[r2SCAN on HSE06 geometries] diamond cubic Si [Fd-3m], interstitial Fe, charge 0, spin 1, about Td symmetry, nucleus: Si with 4 Si at 2.35 to 2.36 Å, 4.52 Å from the atom with the most spin, mean of 12 alike: net spin within the atom's Voronoi cell = 0.003 electrons